Calculated properties

BrClSn (#62), neutral Cl interstitial (Cl_i), cell size N_atoms = 24 / LDA (remark: doubtful) / M_tot per cell: 0.000 μ_B / maximum atom-resolved spin moment: 0.000 μ_B
Au4InSn2 (#55), Hg at the In position (Hg_In), 1 out of 4 / r2SCAN+rVV10 (remark: doubtful) / DOS within ~0.4 eV of E_F: 0.285 states/eV per atom
Mo3Nb2Ti(100) surface (#35), film thickness 9.5 Å / r2SCAN+SOC / DOS within ~0.2 eV of E_F: 1.015 states/eV per atom
NdFe2Si2 (I4/mmm) / PBEsol / cell volume per atom: 14.8 Å³ per atom
Fe2Ge3Nb2Sc2Si (#8) / MACE-MPA-0 (machine-learned potential) / formation energy per atom: -0.59 eV per atom
MgYPd (P-62m), (10-10) surface, 12.8 Å film / PBEsol / DOS within ~0.2 eV of E_F: 0.856 states/eV per atom
CdCu2O4Si (#31) / SevenNet-0 (machine-learned potential) / Debye temperature Θ_D from the average sound velocity: 301.1 K
LN-type O3SnZn, H at the O position (H_O), 1 out of 24 / HSE06 / calculated largest eigenvalue gap in the neighborhood of the Fermi level: 3.215 eV / calculated HOMO-LUMO gap: 0.000 eV; vs measured: undoped O3SnZn (R3c): band gap 3.4 eV
Hf6VZn5(010) surface (#65), film thickness 13.9 Å / PBEsol / surface energy γ: 1.80 J/m2
2H-YCuO2 (P63/mmc) / TM / calculated largest eigenvalue gap in the neighborhood of the Fermi level: 2.647 eV / calculated HOMO-LUMO gap: 2.647 eV; vs measured: YCuO2 (phase not stated): optical gap 3.5 eV
Ti2RuSi2 (P4/mbm) / PET-OMat-S (machine-learned potential) / cell volume per atom: 14.7 Å³ per atom
ordered CsCl0.75Br0.25 (#221) / r2SCAN / lattice constant a: 7.093 Å